GaAl5P3Sb3 (Pmm2), neutral Ga on the P site (site 2 of 2), supercell of 24 atoms by HSE (remark: doubtful: the moment doesn't fit the electron count, so bands are partly filled on this k-mesh) → calculated largest spacing between adjacent energy levels near the Fermi level 0.423 eV, calculated energy gap between occupied and unoccupied states 0.000 eV, total spin moment per cell 1 μ_B, largest atomic spin magnetic moment 0.148 μ_B
ZrTiAs, (100) film, about 8 Å thick by HSE → electronic density of states near the Fermi level (within about 0.2 eV) 0.710 states/eV per atom
V5Ga3 intermetallic (I-4m2), (100) face, thickness t = 9.1 Å by r²SCAN → average nearest-neighbor distance 2.557 Å, height difference between the highest and lowest nuclei in the film 7.625 Å, minimum distance between any two atoms 2.463 Å
Mn3Cu4Ge2 (manganese copper germanide), slab cut parallel to the (10-10) plane, slab thickness of about 12 Å, indexed in the ordered cell, Cu atoms nearest the surface replaced with Ni by r²SCAN → electronic density of states near the Fermi level (within about 0.2 eV) 0.464 states/eV per atom, spin polarization P close to the Fermi level -30.18 %, largest atomic spin magnetic moment 4.012 μ_B